Ru(Me-amd)2(CO)2/HCOOH thermal ALD process for Ru on Ru(10-15), doses: 10 Pa for 2 s then 100 Pa for 10 s, with 5 s purges, Me-amd: N,N'-dimethylacetamidinate | a mean-field microkinetic model on rev-vdW-DF2 (worse than guessing on published processes) (remark: this model missed its lab check; every site acts as a step edge in the model; the precursor already loosens a ligand as it lands; the model has no sink for the precursor's carbon, so any that stays limits growth; the precursor may go on decomposing, so the real window may end far lower; the film may be impure; by-products leave only because the model's crowding weakens their binding; near this end, growth that counts as self-limited may still rise with the dose) | minimum temperature of the ALD window, scanned from 50 to 400 °C 200 °C